Computed values

harmonic transition-state theory on optB88-vdW//rev-vdW-DF2 predicts that CH₃NC(CH₃)NCH₂O* + O* -> CH₃NC(CH₃)NCHO* + OH* on Cu (111) (remark: the same calculation in rev-vdW-DF2 missed its lab check on barriers) has a log10(kf/s⁻¹) at 200 °C, per site at unit coverages of 5.2, a log10(kf/s⁻¹) at 300 °C, per site at unit coverages of 6.6, a log10(kf/s⁻¹) at 400 °C, per site at unit coverages of 7.5 and a log10 of the reverse rate coefficient in s⁻¹ per surface site at 300 °C, for unit coverages of the reacting species of -2.1.
harmonic transition-state theory on rev-vdW-DF2 predicts that SiBrCl₃* → SiBrCl₂* + Cl* on the Si-terminated TaSi₂(101̄2) surface (remark: this method missed its lab check on barriers) has a log₁₀ of the forward rate constant kf (s⁻¹) at 200 °C of 7.6, a log₁₀ of the forward rate constant kf (s⁻¹) at 300 °C of 8.4, a log₁₀ of the forward rate constant kf (s⁻¹) at 400 °C of 9.0, a log10 of the reverse rate coefficient in s⁻¹ per surface site at 300 °C, for unit coverages of the reacting species of -1.9 and a log10 of the probability of reaction per surface impingement from the gas at 300 °C of -4.7.
r2SCAN gives a Zn atom (bonded to 4 O; 3.24 Å from the defect) at an O vacancy holding one H (charge -1; as H on metal; the missing O was bonded to 1 Ga and 3 Zn; nearest metals Ga at 1.5 Å, Zn at 1.7 Å, Zn at 1.8 Å, Zn at 2.0 Å and Ga at 3.3 Å) in amorphous Ga-Zn oxide (Ga:Zn = 1:1) (remark: such values missed their lab check; a learned potential made the glass; metals trap two of the electrons, and in HSE06 such forms are almost never as stable as charge +1) a zinc-67 quadrupolar coupling C_Q of -31.3 MHz and a η (EFG) of 0.79.
ωB97M-V/SMD//B3LYP-D4 gives CH₃C(O)OOH + GeH₂(OH)(GeH₃) → CH₃COOH + GeH₂(OH)(OGeH₃) (in water) (1 M undissociated species in pure water, implicit solvent only) (remark: checked against only a few measurements) a ΔrG(25 °C) of -374.1 kJ mol⁻¹ and an electronic reaction energy of -379.8 kJ mol⁻¹.